First-principles data

Calculations on RuRhCo2Al4 (space group Pmm2, no. 25) (+0.5% [001] uniaxial strain) with PBEsol yield a cell volume per atom of 12 Å³/atom.